Simulation summary

## Hf on Ga's site with added H near the interface of amorphous Al2O3 on β-Ga2O3(-201), 2.3 Å inside β-phase Ga2O3 from interface #1
HSE06 results
remark: one site in one model; shallow levels aren't counted; its depth differs with its charge
stable charge across the gap of β-Ga2O3: 2 e